crystal; symmetry; case; theory; remark; surface energy per unit area [J/m2]
BaAu2Bi2; I4/mmm; (110) surface; r2SCAN+rVV10; -; 0.65
AgCu3O2 (321) surface; No. 214; -; r2SCAN+U; may be polar; 0.89